First-principles data

With dielectric-dependent PBE0, we obtain for amorphous B0.9Al0.1O1.29N0.14 on GaN (remark: a learned potential made the glass) a calculated insulator gap of 8.940 eV.
Calculations on GaN with an a-Sc0.5Y0.5O1.09N0.27 overlayer with dielectric-dependent PBE0 (remark: a learned potential made the glass) yield a calculated insulator gap of 4.120 eV.
With dielectric-dependent PBE0, we obtain for amorphous HfTiO4 on Si (remark: a learned potential made the glass; this method failed its lab check) a calculated insulator gap of 5.130 eV.
Calculations on amorphous Nd0.7Ca0.3O1.35 on GaN with dielectric-dependent PBE0 (remark: a learned potential made the glass; 4f levels left out) yield a calculated insulator gap of 4.962 eV.